Calculated properties

Ti3Ag2NiGaAl2 (Amm2); HSE06; DOS near E_F (about ±0.2 eV): 0.399 states/eV per atom
ZrNiSi4 (R-3m); r2SCAN; DOS near E_F (about ±0.2 eV): 0.261 states/eV per atom; VRH shear modulus G: 78.32 GPa; polycrystalline Young's modulus (Hill): 197.9 GPa; elastic stiffness c11: 228.1 GPa; elastic stiffness c12: 101.8 GPa; elastic stiffness c13: 75.12 GPa
GaAlNAs (P-4m2), with the lattice vectors of GaAlNP; HSE06; DOS near E_F (about ±0.2 eV): 0.068 states/eV per atom
PtAg (P63/mmc); PBEsol; DOS near E_F (about ±0.2 eV): 0.410 states/eV per atom; Fermi-surface average of v_F: 8.282 10⁵ m/s; direction-averaged Drude plasma frequency: 6.922 eV; intraband plasma energy for polarisation parallel to the basal plane: 7.597 eV; free-carrier plasma energy in the c direction: 5.322 eV; mean ρ_0 × λ over crystal directions: 8.724 10⁻¹⁶ Ω m²